First-principles data

formula; space group; system; functional; γ_surf [J m⁻²]
YBiO4 (yttrium bismuth oxide); P2/c; (001)-oriented surface, thickness t = 10.9 Å; HSE06; 0.99